Calculated properties

compound & case & functional & remark & result \\
\hline
Si(100)-(2×1), with one Br on each dimer atom & etch step (*Si)2SiBr2 + Br2(g) → (*Si)SiBr3 + *SiBr (Br2 breaking the Si-Si back bond; once the site has reacted with 1 Br2), 1.18 nm² cell & HSE06-D3(BJ)//r2SCAN+rVV10 & not checked against measurements; a ligand bridges two atoms, which the equation doesn't show; includes the strain of a crowded layer; one ligand starts as a bridge to another atom; other bonds change too & reaction energy referenced to the separated reactants -1.37 eV \\
reaction of adsorbed cyclo[C(CH2O)CHCHCHCH] with adsorbed O to adsorbed cyclo[C(CHO)CHCHCHCH] and OH on Rh(100) & - & RPBE//rev-vdW-DF2 & not checked against measurements & ΔE of reaction with adsorbates at infinite separation -0.38 eV \\
surface reaction Hf(NH3)Cl_ads → HfCl_ads + NH3_ads at the Hf/N-terminated (100) surface of HfN & - & optB88-vdW//rev-vdW-DF2 & this method puts whole depositions too far uphill & ΔE of reaction with adsorbates at infinite separation 0.05 eV \\
reaction Al(C2H5)(acac)* → Al(acac)* + C2H5* on Al-terminated Ni2Al3(10-11) & acac: acetylacetonate & RPBE//rev-vdW-DF2 & this method puts whole depositions too far uphill & ΔE of reaction with adsorbates at infinite separation 0.46 eV \\